{"compound": "BaCdSb2", "space_group": "Pnma", "method": "HSE06 with spin-orbit coupling", "excess of the least direct gap over the band gap by HSE06 with spin-orbit coupling [eV]": 0.06, "narrowing of HSE06's band gap by spin-orbit coupling [eV]": -0.11}
{"compound": "InRb3Sb2", "space_group": "Ibam", "method": "HSE06 with spin-orbit coupling", "excess of the least direct gap over the band gap by HSE06 with spin-orbit coupling [eV]": 0.00, "narrowing of HSE06's band gap by spin-orbit coupling [eV]": 0.12}
{"compound": "SrMg2Sb2", "space_group": "P-3m1", "method": "HSE06 with spin-orbit coupling", "excess of the least direct gap over the band gap by HSE06 with spin-orbit coupling [eV]": 0.71, "narrowing of HSE06's band gap by spin-orbit coupling [eV]": 0.23}
{"compound": "HfSeTe", "space_group": "P2_1/m", "method": "HSE06 with spin-orbit coupling", "excess of the least direct gap over the band gap by HSE06 with spin-orbit coupling [eV]": 0.27, "narrowing of HSE06's band gap by spin-orbit coupling [eV]": 0.20}
{"compound": "CuAu-I Ga0.5Al0.5As", "method": "HSE06 with spin-orbit coupling", "excess of the least direct gap over the band gap by HSE06 with spin-orbit coupling [eV]": 0.07, "narrowing of HSE06's band gap by spin-orbit coupling [eV]": 0.11}
{"compound": "PbZrO4", "space_group": "I41/a", "method": "HSE06 with spin-orbit coupling", "excess of the least direct gap over the band gap by HSE06 with spin-orbit coupling [eV]": 0.00, "narrowing of HSE06's band gap by spin-orbit coupling [eV]": -0.02}
{"compound": "BaPb3Te4", "space_group": "Cmmm", "method": "HSE06 with spin-orbit coupling", "excess of the least direct gap over the band gap by HSE06 with spin-orbit coupling [eV]": 0.02, "narrowing of HSE06's band gap by spin-orbit coupling [eV]": 1.02}
{"compound": "CdS2O7 (cadmium disulfate)", "space_group": "P2_1/c", "method": "HSE06 with spin-orbit coupling", "excess of the least direct gap over the band gap by HSE06 with spin-orbit coupling [eV]": 0.02, "narrowing of HSE06's band gap by spin-orbit coupling [eV]": 0.00}
{"compound": "Ag2BInSe4", "space_group": "I-4", "method": "HSE06 with spin-orbit coupling", "excess of the least direct gap over the band gap by HSE06 with spin-orbit coupling [eV]": 0.05, "narrowing of HSE06's band gap by spin-orbit coupling [eV]": 0.01}
{"compound": "CaLiSb", "space_group": "Pnma", "method": "HSE06 with spin-orbit coupling", "excess of the least direct gap over the band gap by HSE06 with spin-orbit coupling [eV]": 0.00, "narrowing of HSE06's band gap by spin-orbit coupling [eV]": 0.16}